At the PBEsol level, TaAsO (space group No. 12) shows a theoretical density of 7.493 g/cm^3, a mean distance to the closest neighbouring atom of 2.099 Å, a lattice parameter along the a axis of 18.61 Å, a b of 3.796 Å, a c of 7.377 Å and a β angle of the conventional unit cell of 112.3 deg.